{"compound": "CdMnGa4Se8", "space_group": "P-4", "method": "r²SCAN+rVV10", "K0 [GPa]": 41}
{"compound": "NiGeO3", "space_group": "R-3", "method": "r²SCAN+U", "K0 [GPa]": 216}
{"compound": "rhombohedral AlHo2S", "space_group": "R-3m, rhombohedral", "method": "r²SCAN+rVV10", "K0 [GPa]": 79}
{"compound": "monoclinic Ti4CO5", "space_group": "C2/m, monoclinic", "method": "PBEsol", "K0 [GPa]": 145}
{"compound": "V6MnGe", "space_group": "P4/mmm", "method": "r2SCAN", "K0 [GPa]": 153}
{"compound": "LaAgOTe", "space_group": "P4/nmm", "method": "r2SCAN", "K0 [GPa]": 67}
{"compound": "monoclinic Ti2O9P2", "space_group": "C2/m, monoclinic", "method": "r2SCAN", "K0 [GPa]": 104}
{"compound": "orthorhombic IrFeZr", "space_group": "Imma, orthorhombic", "method": "r2SCAN", "K0 [GPa]": 198}
{"compound": "Ti3Pd2", "space_group": "P4/mmm", "method": "r2SCAN", "K0 [GPa]": 152}
{"compound": "spinel magnesium scandium selenide", "space_group": "Fd-3m, cubic", "method": "r²SCAN+rVV10", "K0 [GPa]": 65}
{"compound": "orthorhombic barium nitridoborate", "space_group": "P212121, orthorhombic", "method": "r2SCAN", "K0 [GPa]": 59}
{"compound": "Ag2TeS3", "space_group": "Cc", "method": "r²SCAN+rVV10", "K0 [GPa]": 31}
{"compound": "hexagonal AlZnLa", "space_group": "P63mc, hexagonal", "method": "r2SCAN", "K0 [GPa]": 62}
{"compound": "tetragonal Cu8BaP4", "space_group": "I4/m, tetragonal", "method": "r2SCAN", "K0 [GPa]": 102}
{"compound": "orthorhombic PbFeO4B", "space_group": "Pnma, orthorhombic", "method": "r²SCAN+U", "K0 [GPa]": 72}
{"compound": "Mg3HgSe4", "space_group": "P-43m", "method": "r²SCAN+rVV10", "K0 [GPa]": 51}